Computed values

With optB86b-vdW, we obtain for a 4-layer stack of H-MoTe2 in AbA BaB AcA CaC stacking (stacking sequence read from the bottom up, capital letters denote anions) (remark: not checked against measurements; sensitive to the choice of valence shells) a per-interface interlayer cohesive energy of 25.73 meV Å⁻².

Calculations on a parallel bilayer of WS2 sliding from AbA BcB to AbA CaC stacking (at +4% biaxial strain, sites lettered from the bottom, anions in capitals) with optB86b-vdW (remark: not checked against measurements; this method probably binds layers somewhat too strongly) yield an interlayer cohesive energy of 24.16 meV Å⁻², a barrier height along the sliding path of 16.94 meV per unit cell and a sliding energy barrier per unit area of 1.802 meV Å⁻².

With optB86b-vdW, we obtain for a bilayer of GaSe-type GaInS2 (S-Ga-In-S from the bottom) on GaSe-type GaInS2 (S-In-Ga-S from the bottom) sliding from AbbA BaaB to AbbA CbbC stacking (stacking sequence read from the bottom up, capital letters denote anions) (remark: not checked against measurements; this method probably binds layers somewhat too strongly) an interlayer binding energy (in AbbA CbbC stacking) of 19.09 meV/Å², a barrier to interlayer sliding starting from AbbA CbbC stacking of 19.19 meV per unit cell, a sliding barrier per area (out of AbbA CbbC stacking) of 1.598 meV/Å² and an activation energy for interlayer sliding from AbbA BaaB stacking of 14.69 meV per unit cell.

With LDA, we obtain for a bilayer of GaSe-type Ga2SSe (S-Ga-Ga-Se from the bottom) on GaSe-type Ga2SSe (Se-Ga-Ga-S from the bottom) sliding from AbbA BaaB to AbbA CbbC stacking (stacking sequence read from the bottom up, capital letters denote anions) (remark: not checked against measurements; the LDA lacks long-range dispersion) an interlayer binding energy (in AbbA CbbC stacking) of 8.65 meV/Å².